Simulation summary

amorphous SiO2 with 4.1 OH per nm², carrying the product of O-H* + Mo(cht)(CO)3 → O-Mo(CO)3(cht·H)*, H2 adsorbed, cell footprint 1.45 nm², gas pressure set to 10 Pa
functional: transition-state theory on rev-vdW-DF2//r2SCAN+rVV10
remark: not checked against measurements; one patch of a glass that a learned potential made; the slab has a lower form
base-10 logarithm of the equilibrium fractional coverage of the intact adsorbate at 250 °C, without reactions: -7.7